Simulation summary

formula & symmetry & functional & remark & bulk over shear modulus & longitudinal sound speed [km/s] & transverse sound speed [km/s] & mean sound speed [km/s] & Debye temperature [K] & minimum lattice thermal conductivity [W/(m K)] \\
\hline
triclinic CuC₆O₄N₈H₄ & P1̄ & r²SCAN+rVV10 & - & 2.19 & 4.45 & 2.37 & 2.65 & 358 & 1.1 \\
Zr3AsTe3 & P21/m & r²SCAN+rVV10 & metallic, and in good metals electrons carry most of the heat & 1.53 & 4.14 & 2.45 & 2.71 & 273 & 0.57 \\
orthorhombic SrNi₂Ga₂ & Fddd & r²SCAN & metallic, and in good metals electrons carry most of the heat & 5.62 & 3.88 & 1.47 & 1.67 & 187 & 0.54 \\
orthorhombic BiS & Pnma & r²SCAN+rVV10 & - & 1.88 & 2.61 & 1.45 & 1.62 & 160 & 0.34 \\
orthorhombic InSbO₄ & Cmmm & r²SCAN & - & 2.21 & 6.64 & 3.53 & 3.94 & 508 & 1.4 \\
rhombohedral CaBiO₃ & R3 & r²SCAN & - & 2.19 & 4.87 & 2.59 & 2.90 & 351 & 0.93 \\
orthorhombic HfTaNb₆ & Amm2 & r²SCAN & metallic, and in good metals electrons carry most of the heat & 4.69 & 4.55 & 1.85 & 2.10 & 236 & 0.66 \\
tetragonal V₄Zn₅ & I4/mmm & r²SCAN & metallic, and in good metals electrons carry most of the heat & 1.93 & 5.20 & 2.88 & 3.21 & 399 & 1.1 \\
orthorhombic CaLaSb₄ & Cmmm & r²SCAN+rVV10 & metallic, and in good metals electrons carry most of the heat & 2.29 & 3.83 & 2.01 & 2.25 & 209 & 0.43 \\
AmO2 & Fm-3m & r²SCAN & - & 2.74 & 4.94 & 2.45 & 2.75 & 348 & 0.99 \\
hexagonal Nb₂Mn₃Si & P6₃/mmc & r²SCAN & metallic, and in good metals electrons carry most of the heat & 1.60 & 6.56 & 3.83 & 4.25 & 529 & 1.4 \\
Hf2CoCu & P21/m & r²SCAN & metallic, and in good metals electrons carry most of the heat & 3.15 & 4.18 & 1.98 & 2.22 & 261 & 0.71 \\
C8H20N14Ni & P-1 & r²SCAN+rVV10 & - & 2.17 & 4.43 & 2.37 & 2.64 & 394 & 1.3 \\
orthorhombic V₁₂GaSi₃ & Pmmm & r²SCAN & metallic, and in good metals electrons carry most of the heat & 2.48 & 7.06 & 3.62 & 4.05 & 514 & 1.4 \\
orthorhombic Mg₂Ag₄Sn & Immm & r²SCAN & metallic, and in good metals electrons carry most of the heat & 3.24 & 3.65 & 1.71 & 1.92 & 212 & 0.54 \\
Mn5B3 & I4/mcm & r²SCAN & metallic, and in good metals electrons carry most of the heat & 1.15 & 7.70 & 4.89 & 5.38 & 766 & 2.2 \\